Simulation summary

We ran r2SCAN molecular dynamics on one impact of a neutral 50 eV Ar atom on fluorinated monoclinic HfO$_2$($\bar{1}$11) with 18.3 F per nm², after 4.6 exchanges per nm² of O for 2 F (perpendicular impact, aimed 0.85 Å laterally from a F atom lying 2.1 Å beneath the top and 1.61 Å from a Hf atom 2.9 Å beneath the top, 0 K slab) (remark: one trajectory, not a mean) and found that its largest recoil energy imparted to any one fluorine atom of the target is 14.73 eV.